1. Fe-Pd-Ni compound Fe4Pd3Ni [I4/mmm]: r²SCAN calculated energy gap 0.00 eV
2. CaCuO2 [P4/mmm]: r²SCAN calculated energy gap 0.00 eV [lab value: band gap = 1.5 eV]
3. BaCrS2 [P4/nmm], spins up-up-down-down: AM05 (remark: doubtful: the gap is so narrow that the bands may be crossed or inverted) calculated energy gap 0.04 eV
4. Mg2Pb5Se2Te5 [R3m], biaxially strained by +1.5% in the (0001) plane: HSE calculated energy gap 0.96 eV
5. As3B2In2Sb [Fmm2], under an applied pressure of 1 GPa: TPSS calculated energy gap 0.00 eV
6. WPt2Ni2 [C2/m]: PBEsol+DMFT calculated energy gap 0.00 eV
7. CuAl2PTe2 [I-4m2]: DFT-LDA calculated energy gap 0.68 eV
8. C6H10Cl4N4Pt [P-1], under an applied pressure of 3 GPa: M05 calculated energy gap 5.16 eV
9. indium gallium aluminum nitride (InGa3Al4N8) [P3m1]: HSE calculated energy gap 2.64 eV
10. AgAuAl2O4 [C2]: rev-vdW-DF2 calculated energy gap 1.52 eV
11. Rh-Sn compound RhSn [Pnma], biaxially strained by -2.4% in the (100) plane: GGA-PBEsol calculated energy gap 0.00 eV
12. strontium lead tin sulfide (Sr4PbSnS6) [C2/m]: HSE calculated energy gap 2.43 eV
13. Ag3C6CdKN6 [P312]: evGW0@r2SCAN calculated energy gap 5.35 eV
14. scandium copper oxide (Sc2CuO4) [I4/mmm]: PBEsol+SOC calculated energy gap 0.00 eV
15. Sc-Ti-Pt compound ScTiPt [P-62m]: WC calculated energy gap 0.00 eV
16. C8H6N2O2Se4 [P-1], biaxially strained by +0.8% in the (100) plane: rev-vdW-DF2 calculated energy gap 0.69 eV
17. Cr-Al compound CrAl [Fd-3m], biaxially strained by +1.5% in the (110) plane: GW (G0W0@HSE06) calculated energy gap 0.93 eV
18. Mo2Se3Te5W2 [P3m1]: HSEsol calculated energy gap 0.99 eV
19. SrO2 [C2/c], +0.75% shear strain between [010] and [001]: GGA-PBEsol calculated energy gap 2.90 eV
20. diniobium pentoxide [C2/m], +1.12% shear, axes [100] and [010]: DD-r2SCANH calculated energy gap 5.10 eV [lab value: unstrained Nb2O5 (U3O8 type): band gap = 3.3 eV]
21. Sr-Zn-Sn compound Sr3Zn2Sn2 [Immm], biaxially strained by +3% in the (001) plane: BEEF-vdW calculated energy gap 0.00 eV
22. COSe [R3m], under an applied pressure of 1 GPa: rev-vdW-DF2 calculated energy gap 3.63 eV
23. Hg3Zn3S2Se4 [Cm]: r²SCAN calculated energy gap 0.54 eV
24. CaZrN2 [R-3m], on the lattice of SrZrN2: GW (G0W0@HSE06) calculated energy gap 1.51 eV